Computed values

At the r2SCAN+rVV10 level, a (11-2)-oriented surface of Bi4Sb2S9 (#15) (terminated by 3 S over 3 S and Bi4Sb2) shows a surface energy γ of 0.24 J m-2. According to r2SCAN, a (102)-oriented surface of chalcopyrite silver aluminum selenide (terminated by Se over Ag2Al2Se2) has a surface energy γ of 0.47 J m-2.